First-principles data

r2SCAN predicts that cubic spinel zinc aluminum sulfide has an E$_f$ of -1.20 eV/atom.